Simulation summary

Pd4In3Ga4 (space group Immm) by r²SCAN → Pd 4d partial density of states at the Fermi level per eV per Pd atom 0.19, In 5s partial density of states at the Fermi level per eV per In atom 0.13, In 5p partial density of states at the Fermi level per eV per In atom 0.23, Ga 4s partial density of states at the Fermi level per eV per Ga atom 0.095, Ga 4p partial density of states at the Fermi level per eV per Ga atom 0.35
Ba2La3Si7 (space group P-62m) by r²SCAN → volume-normalised absorption cross-section of a small spherical particle in water over 400–700 nm 15 μm²/μm³, volume-normalised absorption cross-section of a small spherical particle in water over 700–1350 nm 5.7 μm²/μm³
Sc6Fe2Ga (space group Immm) by r²SCAN → ρλ along the worst axis 60.3 ×10⁻¹⁶ Ω m², current spin polarisation P 10 %
Ca2Ni4GaSi3 (space group P-4m2) by r²SCAN → mean Ca Bader volume 12.5 Å³, mean Ni Bader volume 15.6 Å³, mean Ga Bader volume 15.2 Å³, mean Si Bader volume 16.7 Å³
K2Cu3RhF12 (space group C2) by HSE06 → calculated band gap E_g 1.62 eV
Rb2U2O7 (space group P21/c) by r²SCAN → average Rb Bader charge 0.88 e, average U Bader charge 3.01 e, average O Bader charge -1.11 e
Sr2Ag2Ge (space group C2/c) by r²SCAN → mean Sr Bader volume 20.5 Å³, mean Ag Bader volume 27.3 Å³, mean Ge Bader volume 33.3 Å³
PdSn4P2 (space group P2/m) by r2SCAN+rVV10 → plasma frequency 3.33 eV, v_F,rms 6.52 ×10⁵ m/s, ρλ 31.9 ×10⁻¹⁶ Ω m², min. plasma freq. 2.41 eV, maximum plasma energy ħω_p 4.36 eV, resistivity × MFP along the best axis 20.5 ×10⁻¹⁶ Ω m²
SrTe3 (space group P4/mmm) by r2SCAN+rVV10 → L* (CIELAB colour) 94, colour parameter a* -3, colour coordinate b* 19, chroma C* 19
Rb4HgPu3S8 (space group R-3m) by r2SCAN+rVV10 → formation enthalpy -1.62 eV per atom
MgMn4S8 (space group R-3m) by r²SCAN → EFG tensor eigenvalue V_zz for Mg 0.03 ×10²¹ V/m²
MgTiIn2 (space group P4/mmm) by r²SCAN → reflectance trough wavelength 620 nm, R at the reflectance dip 51 %